{"formula": "WFe2 Laves phase", "xc": "r²SCAN", "formation energy from the elements [eV/atom]": 0.13}
{"formula": "zinc-blende MnSe", "sg": "F-43m", "xc": "r²SCAN", "net magnetization [μB per atom]": 0.00}
{"formula": "Cd4MnSe5", "sg": "I-4", "xc": "r2SCAN+rVV10", "current spin polarization along the optimal direction [%]": 0.0, "max. AM spin splitting [eV]": 0.00, "mean altermagnetic spin-splitting energy ⟨ΔE⟩ [eV]": 0.000}
{"formula": "Rb3La2AuO4", "sg": "R-3m", "xc": "r²SCAN", "K0 [GPa]": 57}
{"formula": "GaTiF6", "sg": "R-3", "xc": "r²SCAN", "remark": "the magnetic order is undecided", "largest site-resolved magnetic moment [μB]": 0.72, "μ_0M_s [T]": 0.12, "min(E_non-FM) − EFM [meV per magnetic atom]": 0.0}
{"formula": "LaThTeBr5", "sg": "Pm", "xc": "HSE", "computed lowest direct bandgap [eV]": 2.88}
{"formula": "NaPbBiCl6", "sg": "P-6", "xc": "r2SCAN+rVV10", "mass density [g cm⁻³]": 5.10, "energy relative to the most stable decomposition products [meV/atom]": 12, "atomization energy per atom [eV/atom]": 3.12}
{"formula": "MnCrGeO6", "sg": "P4_2nm", "xc": "r2SCAN+U", "K0 [GPa]": 253}
{"formula": "TiSnO3", "sg": "C2/m", "xc": "GGA-PBE", "mass density [g cm⁻³]": 3.80, "energy relative to the most stable decomposition products [meV/atom]": -8, "atomization energy per atom [eV/atom]": 5.91}
{"formula": "Li2GeTeO6", "sg": "C2", "xc": "r²SCAN", "net magnetization [μB per atom]": 0.00}
{"formula": "Mg3FeS4", "sg": "Pm-3m", "xc": "r²SCAN", "mass density [g cm⁻³]": 3.12, "atomization energy per atom [eV/atom]": 4.02}
{"formula": "Na3Fe4O8", "sg": "C2", "xc": "r²SCAN", "volume per atom [Å³ per atom]": 14.1}